DFT results

| formula | case | method | length of the new Al-O bond in the product [Å] |
|---|---|---|---|
| hydroxylated α-Al2O3(0001), with 5.1 terminal OH and 5.1 bridging OH per nm² | reaction O-H* + AlCl3 → O-AlCl2* + HCl (first ligand exchange), 1.37 nm² cell | r2SCAN+rVV10 | 1.81 |